Compound & Case & Method & Remark & EEA from the bulk CB edge on the high-vacuum-level side of the film [eV] & EA (bulk band edge, lower-vacuum-level surface) [eV] \\
\hline
slab model of the antipolar orthorhombic Pbca ZrO₂ (100) surface (free-standing, 5 cation layers) & hkl relative to a 10.1 Å × 5.3 Å × 5.1 Å cell, unpassivated & r²SCAN+rVV10 & not checked against measurements; it may have no barrier to the lower form; only metastable; the k-mesh can miss a band edge & 3.40 & 3.33 \\
slab model of the monoclinic Hf₀.₅Zr₀.₅O₂ (011) surface (P21/c, free-standing, 16 cation layers) & Hf and Zr alternating from plane to plane, clean and uncapped & r²SCAN+rVV10 & not checked against measurements; the k-mesh can miss a band edge & 2.06 & 2.02 \\
a free-standing (011) film of 5 cation layers cut from monoclinic (P21/c) HfO2 & bare & one-shot HSE06 on r²SCAN+rVV10 orbitals and geometries & not checked against measurements; the k-mesh can miss a band edge & 1.99 & 1.41 \\